| Formula | Space group | Case | Theory | Remark | Highest zone-center phonon frequency [cm⁻¹] |
|---|---|---|---|---|---|
| InAl2 | P-3m1 | - | PET-MAD-S 1.6 (machine-learned potential) | without LO-TO splitting | 298 |
| TaMo | Cmmm, no. 65 | sheared by +2.4% between the [100] and [010] axes | DFT (PBE) | without LO-TO splitting | 214 |
| Re3MoO12 | P4/mmm | - | PET-OMAD-S (machine-learned potential) | without LO-TO splitting | 944 |
| Hf₃Ti₅N₈ | Pmmm, no. 47 | - | PET-OMAD-S (machine-learned potential) | without LO-TO splitting | 664 |